DFT results

We ran TASK on HgPb₂S₃ in Cmcm and found that its effective mass of electrons is 0.56 m_e.
When AlCuS₄Zn₂ in I4̄ is calculated with GGA-PBEsol, the effective mass of electrons is 0.19 m_e.
When AuCl₃Rb₄ in Cmmm is calculated with WC (remark: doubtful), the effective mass of electrons is 0.91 m_e.
When Cs3TaS2Po2 in Fmm2 is calculated with GGA-PBEsol, the effective mass of electrons is 0.94 m_e.
We ran r2SCAN+SOC on ScGa4AlP6 in P3m1 (remark: doubtful) and found that its effective mass of electrons is 1.55 m_e.
We ran GGA-PBEsol on Li₂O₃Rb in Imm2 (remark: doubtful) and found that its effective mass of electrons is 0.86 m_e.
We ran HISS on BaSrCa2Zn2Te6 in Amm2 and found that its effective mass of electrons is 0.35 m_e.
We ran WC on BiLaNi in F4̄3m and found that its effective mass of electrons is 0.47 m_e.
We ran GGA-PBEsol on CaGe₂K₂S₄ in C2/m and found that its effective mass of electrons is 0.36 m_e.
When AlPSSe₃ in P1 is calculated with HSE, the effective mass of electrons is 0.68 m_e.
When B₂CS in I4̄2d is calculated with mTASK, the effective mass of electrons is 0.32 m_e.
We ran TASK on Mg2PbSnSe4 in P2/m (remark: doubtful) and found that its effective mass of electrons is 0.29 m_e.